| compound | space group | case | theory | remark | result |
|---|---|---|---|---|---|
| (10-11) Ca4Ag2Ga surface | R-3m, #166 | 8.8 Å thick layer | DFT (LDA) | - | vacuum work function 2.0 eV |
| (11-20) In3Cu2Co2Sb3 surface | P3m1, #156 | 6.2 Å thick layer | DFT (r2SCAN) | doubtful: it includes the strain energy of another functional's geometry | surface energy per unit area 0.8 J/m² |